Calculated properties

At the RPBE level, a neutral Sr interstitial in BaSrHf2O6 [Cmmm] (30-atom cell, from the pure elements) (remark: doubtful: it includes the strain energy of another functional's geometry) shows a ΔEf of 7.78 eV. At the PET-OMat-S (machine-learned potential) level, the point defect V_Co⁰ in CoAl [No. 123] (in-plane strain: -0.5% biaxial, plane: (001), cell size: 32 atoms, μ_Al at the Al-rich limit) shows a ΔEf of 0.17 eV.